Computed values

zircon-type ZrSiO4, F(O)–P(Si) center, lowest formation energy configuration for each q | HSE (remark: the pair may not be bound; not checked against measurements) | (2+/0) charge transition level above the VBM: 3.89 eV | d(ET − EV)/dp, +2/0 level: 2 meV/GPa | pressure dependence of the (+2/0) level depth below EC, d(EC − ET)/dP: 25 meV/GPa
otherwise H-covered Si(001)-2×1 with rebonded SB steps, reaction SbH3(g) → SbH2* + H* (dissociative adsorption) at the two atoms of the upper terrace's last dimer (bare Si and bare Si), 4.73 nm² cell | RPBE//r2SCAN+rVV10 (remark: not checked against measurements) | reactant adsorption energy (negative if bound): 0.03 eV | reaction energy ΔE, separated reactants → product: -2.11 eV